Task: estimate the MACE-MPA-0 (machine-learned potential) result for ScInZr2N4 (Cmmm).
Answer: lowest ω_opt(Γ) (< 0 if imaginary) 72.22 cm⁻¹